Within rev-vdW-DF2, the surface reaction Ti(NH3)Br3_ads → TiBr3_ads + NH3_ads at the N/Ti-terminated (100) surface of TiN is found to have a dTS(Ti-N), breaking bond of 3.66 Å, a transition-state imaginary-mode wavenumber with immobile slab atoms, sign dropped of 25 1/cm, a net QTAIM charge on the adsorbate in the transition state of -0.42 e and a zero-point vibrational energy correction to the forward reaction barrier of 0.00 eV.

Within RPBE//r²SCAN+rVV10, the etch step F2(g) → F (on 1 O) + F (on 1 Ti) (F2 breaking its F-F bond) on clean rutile TiO2(110) surface (1.15 nm² supercell) (remark: not checked against measurements; sensitive to the slab's thickness) is found to have an initial-state adsorption energy E_ads (negative values indicate binding) of 0.14 eV and a reaction energy from the separated reactants to the product of -1.95 eV.

Within a collision-limit estimate on r²SCAN-D4//PBE0-D3(BJ), the gas-phase reaction MoCl5(SH) → MoCl5 + SH (remark: not checked against measurements) is found to have an upper-limit estimate of log10(k∞ / s⁻¹) at T = 200 °C of 6.7, an upper-limit estimate of log10(k∞ / s⁻¹) at T = 300 °C of 8.7 and an upper-limit estimate of log10(k∞ / s⁻¹) at T = 400 °C of 10.0.

Within ωB97M-V//ωB97X-D3(BJ), the gas-phase dissociation SiBr → Si + Br (remark: not checked against measurements) is found to have a BDE at 0 K of 3.73 eV.

the loss of one F atom from adsorbed MoF3 to the Mo(110) surface, leaving MoF2* and F* was studied in RPBE//rev-vdW-DF2, where its ETS − EIS, with the adsorbed reactant as initial state equals 0.53 eV.

Within r²SCAN+rVV10, a free-standing (100) film of 6 cation layers cut from monoclinic (P21/c) ZrO2 (at -1.5% biaxial strain, bare) (remark: not checked against measurements) is found to have a γ_surf (mean of both faces, relative to the equally strained crystal) of 2.01 J/m2, a ΔE vs. unstrained bulk m-phase (P21/c) of 579.6 meV per cation, an energy of the equally strained parent crystal relative to the unstrained bulk monoclinic (P21/c) phase of 18.5 meV per cation and a magnitude of the vacuum potential step across the slab of 0.00 eV.

V_Cu on the Al–Cu-terminated C2/m CuAl(100) surface (ideal bulk cut, most stable termination, unit cell with β = 125°) was studied in DFT-r2SCAN (remark: this method missed its lab check on pure metals' adatoms; a lower path may exist; this ideal face wouldn't be stable in equilibrium), where its hopping barrier across [0-10] equals 1.86 eV.

Within LAK on r²SCAN geometries, an In atom (bonded to 4 O at 2.02 to 2.09 Å) in amorphous In-Ga-O with In:Ga = 3:1 (quenched structure 1, no defects) (remark: such values missed their lab check, which had only other elements; a learned potential made the glass) is found to have a C_Q (e²qQ/h) of ¹¹⁵In of -288 MHz.

Within DFT-r2SCAN, a Zn atom (bonded to 4 O; 2.52 Å from the defect) at interstitial H (charge -1; as a hydroxyl; nearest metals Ga at 2.4 Å, Zn at 2.5 Å, Ga at 3.1 Å, Ga at 3.6 Å and Zn at 3.6 Å) in amorphous InGaZnO4 of low density (5.24 g/cm³) (remark: such values missed their lab check; a learned potential made the glass; it may ionize in a larger cell; metals trap two of the electrons, and in HSE06 such forms are almost never as stable as charge +1; includes a lasting rearrangement of the glass) is found to have a QCC C_Q for Zn-67 of 20.2 MHz and an electric field gradient asymmetry parameter of 0.72.

Interstitial carbon in 4H-silicon carbide (4H polytype, charge -1, spin 1/2, about Cs symmetry, nucleus: Si with 4 C at 1.78 to 1.90 Å, 1.78 Å from the atom with the most spin, the lower in isotropic coupling's size of 2 such) was studied in DFT-HSE06 (remark: the isotropic part lacks core polarization), where its eigenvalue of A(²⁹Si) closest to zero equals 30.7 MHz, its ²⁹Si A-tensor principal component of second-largest magnitude equals 30.8 MHz and its silicon-29 hyperfine interaction along the principal axis of strongest coupling equals 32.2 MHz.

Ta (Im-3m) (under a constant hydrostatic tension of 2 GPa, in tension along [100], other stresses relaxed, stress and strain counted from the hydrostatic state) was studied in DFT-r2SCAN, where its tensile Cauchy stress σ at a strain of 15% equals 12.9 GPa, its tensile Cauchy stress σ at a strain of 16.4% equals 13.3 GPa, its tensile Cauchy stress σ at a strain of 17.5% equals 13.1 GPa, its tensile Cauchy stress σ at a strain of 18.1% equals 12.7 GPa, its tensile Cauchy stress σ at a strain of 18.8% equals 12.3 GPa and its tensile Cauchy stress σ at a strain of 20% equals 11.6 GPa.

Tricarbonyl(trimethylenemethane)ruthenium adsorbed on a full inhibitor layer of aniline (bound by aniline → C6H6N* + ½ H2; 2.0 per nm²) on W (110), bare (cell footprint 1.48 nm², gas pressure set to 10 Pa) was studied in transition-state theory on r²SCAN+rVV10 (remark: not checked against measurements; the adsorbed molecule has taken so much charge that it has all but reacted; with estimated vibrations), where its log10(equilibrium coverage) of the molecularly adsorbed species at 250 °C, as a fraction of sites and with reactions neglected equals 0.0.

Within harmonic transition-state theory on RPBE//rev-vdW-DF2, the elementary step Rh(CH3)(PF3)2* + H* → Rh(PF3)2* + CH4* on Al/Rh-terminated RhAl(110) is found to have a log10 k_fwd (s⁻¹ per site, unit coverages) at 200 °C of 9.1, a log10 k_fwd (s⁻¹ per site, unit coverages) at 300 °C of 9.9, a log10 k_fwd (s⁻¹ per site, unit coverages) at 400 °C of 10.4 and a log10(k_rev/s⁻¹) at 300 °C, per site at unit coverages of -2.4.

Within HSE06 on r²SCAN geometries, an O atom (bonded to 3 In and 1 Zn; 3.99 Å from the defect) at an O vacancy (charge +2; the missing O was bonded to 2 In, 1 Ga and 1 Zn; nearest metals In at 2.1 Å, In at 2.3 Å, Ga at 2.4 Å, Zn at 2.9 Å and Ga at 3.3 Å) in a-InGaZnO (In:Ga:Zn = 3:1:2) (remark: such values missed their lab check; a learned potential made the glass; includes a lasting rearrangement of the glass; the sign means little, as η is near 1) is found to have a ¹⁷O C_Q of -2.25 MHz.

solid Al2(C6H14NO)2(Me)4 (C6H14NO has SMILES CNCC(C)(C)C[O-]) (P21/c molecular crystal with 2 formula units in the primitive unit cell) was studied in rev-vdW-DF2, where its ρ equals 1.110 g/cm³ and its lattice constant along the unique axis equals 11.602 Å.

the [CoCl5(OH)]³⁻ trianion in the aqueous phase (octahedral, spin multiplicity 1) was studied in ωB97M-V/SMD//B3LYP-D4 with no outer waters (remark: a closed shell was kept, though an open one is lower), where its lowest Co–Cl Wiberg bond index equals 0.35, its maximum Co–Cl bond order (Wiberg) equals 0.42 and its bond order between cobalt and coordinated OH⁻ from Wiberg analysis equals 0.49.

the aqueous cleavage of the Si-O bond of Si(OSiH3)F2-OSiH3 (a cluster model of SiO2) by H2PO4⁻ (3 further explicit waters, etchant at 1 mol/L, associative path) was studied in ωB97M-V/C-PCM//B3LYP-D4 (remark: this method missed its lab check; the change with temperature is unreliable), where its log10 of the per-bond transition state theory rate in s⁻¹ at 80 °C in 1 M etchant equals 5.3 and its log10 of the per-bond transition state theory rate in s⁻¹ at 160 °C in 1 M etchant equals 4.6.

Within ωB97M-V//r²SCAN+rVV10, dimethylaluminium chloride on Ge(110) terminated by one H per top-layer Ge atom (intact molecule, surface coverage 0.74 nm^-2) (remark: not checked against measurements; counts from the monomer, though the vapour can be largely dimers) is found to have an adsorption energy (negative if bound) of -0.56 eV.

Within RPBE//r²SCAN+rVV10, the reaction Hf(OCH3)* + 3 F* → Hf vacancy + HfF3(OCH3)(g) at a top Hf atom (originally bonded to already come out onto the surface, 6.3 Å from its site, and has 6 F) on m-HfO2(-111) fluorinated to 18.3 F per nm² (reconstructed surface, 1.31 nm² cell) (remark: not checked against measurements; includes a rearrangement of the surface; the surface has many rebuilt forms, and lower ones may exist; the surface is metastable, as it has a lower form) is found to have an E_des of the etch product of 0.02 eV.

The reaction Ni* + 2 Cl* + CH3COOH(g) → Ni vacancy + NiCl(CH3COO)(g) + HCl(g) at a top Ni atom (originally bonded to 5 Cl) on NiCl2 (10-14) surface (1.44 nm² supercell) was studied in rev-vdW-DF2//r²SCAN+rVV10 (remark: r2SCAN+rVV10 missed its lab check on which materials etch), where its overall reaction energy, normalized per atom removed equals 3.08 eV.

Within scalar-relativistic ωB97M-V, the Fe + Sr system (two neutral atoms in free space) (lowest electronic state found, head-on collision, vs. center-of-mass energy) (remark: not checked against measurements) is found to have a minimum internuclear distance at a collision energy of 1 eV of 2.246 Å, a minimum internuclear distance at a collision energy of 3 eV of 1.856 Å, a minimum internuclear distance at a collision energy of 10 eV of 1.516 Å, a minimum internuclear distance at a collision energy of 30 eV of 1.267 Å, a minimum internuclear distance at a collision energy of 100 eV of 1.011 Å and a minimum internuclear distance at a collision energy of 300 eV of 0.801 Å.

Within transition-state theory on rev-vdW-DF2//r²SCAN+rVV10, the reaction O-[C3H9Si]* + MoO2Cl2 → O-MoOCl2(O[C3H9Si])* at a full inhibitor layer of (dimethylamino)trimethylsilane (bound by SiMe3(NMe2) + H* → SiC3H9* + C2H7N; 2.5 per nm²), less one molecule per cell, on alpha-cristobalite SiO2(101) with 4.9 surface hydroxyls per nm² present as single silanols (cell footprint 1.63 nm², gas pressure set to 10 Pa) (remark: not checked against measurements; with estimated vibrations) is found to have a log10 k_fwd (k_fwd in s⁻¹, adsorbed reactant) at 400 °C of -3.6.

Within HSE06 ΔSCF on r²SCAN+rVV10 geometries, a surface Si atom (bonded to 3 Si, and to Cl of the adsorbate; 1.5 Å below the adsorbate-free surface's top heavy atom) beside reacted ZrCl4 (split into Cl3FZr (with F from the slab, on F) and Cl (on Si)) on dimerized Si(100) (2×1) with a monolayer of F, one on each dimer atom (areal coverage of 0.85 per square nanometer) (remark: its lab check passed, but had no case like this; other products may be lower) is found to have a Si 2p3/2 BE (vs. E_vac of the adsorbate-free surface, one-point calibration to experiment) of 106.55 eV and a binding energy offset of the silicon 2p3/2 photoemission peak from the substrate's own peak of 0.83 eV.

Within r²SCAN on r²SCAN+rVV10 geometries, a C atom (in C2H5S; bonded to 3 H and C) of reacted EtSH (split into C2H5S (on In) and H (on O)) on bare bixbyite In2O3(111) (coverage 0.56 per nm²) (remark: other products may be lower) is found to have a Bader charge on C in the ground state of 0.10 e, a Bader charge of C with the core hole (hole charge included) of -1.10 e and a Bader electrons gained by the adsorbate upon core-hole creation (overestimates the charge transfer) of 0.18.